First-principles data

When the Sc-Ta-Ru-Ir compound ScTaRuIr (F-43m) is calculated with r2SCAN meta-GGA, the site moments (Sc) is -0.04 μB, the site moments (Ru) is 0.47 μB and the site moments (Ir) is 0.24 μB.

When sodium vanadium arsenide (Na8VAs4) (Fd-3m) is calculated with r2SCAN meta-GGA, the site moments (V) is 1.24 μB and the site moments (As) is -0.06 μB.

We ran r2SCAN meta-GGA on tungsten chromium aluminum carbide (W4Cr2Al3C3) (C2/c) and found that its site moments (Cr) is 2.10 μB.

We ran r2SCAN meta-GGA on molybdenum nickel arsenide (MoNiAs) (Pnma) and found that its site moments (Mo) is 0.61 μB and its site moments (Ni) is 0.08 μB.